Computed values

compound; symmetry; case; functional; remark; result
ZnAl2Se4; R-3m; -; r²SCAN+rVV10; doubtful: it includes the strain energy of another functional's geometry; heat of formation -0.9 eV/atom
Na3GaTe4; I-42m; -; DFT-r2SCAN; -; volume 38 Å³ per atom
Ge2Rh; Fm-3m; -; AM05; -; "elastic constant C44 23.13 GPa; Poisson's ratio (Voigt–Reuss–Hill average) 0.431; longitudinal sound speed in the polycrystalline material 4.546 km/s; transverse wave speed cT in a polycrystalline solid 1.584 km/s; θD^el 209.6 K"
NiRu2Ti; P4/mmm; at the lattice parameters of WRu2Ni; DFT (LDA); -; "near-Fermi-level density of states (DOS, window half-width ≈ 0.2 eV) 0.969 states/eV per atom; ⟨vF⟩ 3.985 10⁵ m/s; maximum site-projected spin moment 0.000 μ_B"
C2H6Zn; P21/c; at 3 GPa; HSE06+D3; -; calculated band-gap energy 5.5 eV
BaFe2Sb4O14; C2/c; -; MACE-MPA-0 (machine-learned potential); without LO-TO splitting; ω_max(Γ) 756 1/cm
Cd3Zn8; C2/m; at the lattice parameters of Au3Zn8; DFT-PBEsol; -; near-Fermi-level density of states (DOS, window half-width ≈ 0.4 eV) 0.298 states/eV per atom
MnFe2Ni; P4/mmm; -1.6% biaxial strain in the (001) plane; DFT-r2SCAN; doubtful; "E_strain 3.224 meV per atom; average of the two in-plane principal stresses (tension taken as positive) -2.759 GPa"
ZnPo; F-43m; -; DFT (LDA); -; calculated band-gap energy 0.0 eV
Ag2SeSrTe; P3m1; -; DFT-r2SCAN; -; directional harmonic mean hole mass ⟨1/mh*⟩⁻¹ 0.299 m0
Ga4SSe3; P6_3mc; ε_[1-100] = +1.2%, uniaxial; r²SCAN+D3(BJ); -; CBM effective mass 0.17 m0
CaGaInTe4; I-4; -; DFT-r2SCAN; doubtful: it includes the strain energy of another functional's geometry; heat of formation -0.8 eV/atom
Hg2Pb3S4Te; Imm2; at the lattice parameters of Cd3Hg2S4Te; DFT-PBEsol; -; directional harmonic mean hole mass ⟨1/mh*⟩⁻¹ 1.281 m0
CuInO5Sc2; P3m1; P = 6 GPa; DFT-HSE06; -; calculated band-gap energy 0.2 eV
Au3Y4Zn; P4/mmm; -; LDA (VWN); -; calculated band-gap energy 0.0 eV
AuFe4Ti5; P4/mmm; -; MACE-MPA-0 (machine-learned potential); -; volume 14 Å³ per atom
MgIrRhAl; F-43m; -; DFT-PBEsol; -; "near-Fermi-level density of states (DOS, window half-width ≈ 0.2 eV) 0.261 states/eV per atom; ⟨vF⟩ 9.435 10⁵ m/s"
B2Hf3N; P-3m1; ε_[0001] = -1.2%, uniaxial; PET-OMat-S (machine-learned potential); -; volume 13 Å³ per atom
urea (CH4N2O); P-421m; at 4 GPa; r²SCAN+D3(BJ); -; CBM effective mass 0.75 m0
Si3Ta2; C2/m; -; DFT-PBEsol; -; calculated band-gap energy 0.0 eV
Ge2SeTe; Pmn21; -; r²SCAN+rVV10; -; directional harmonic mean hole mass ⟨1/mh*⟩⁻¹ 0.215 m0
Fe3Hf4Rh; Pmmm; -; WC; -; "near-Fermi-level density of states (DOS, window half-width ≈ 0.2 eV) 0.641 states/eV per atom; spin polarization ratio near the Fermi energy 48.76 %; maximum site-projected spin moment 0.505 μ_B"
IrNi5; P-62m; -; DFT-r2SCAN; -; net spin moment 0.8 μB/atom
CoGe2; I4/mmm; -; DFT-r2SCAN; -; bulk modulus B0 132 GPa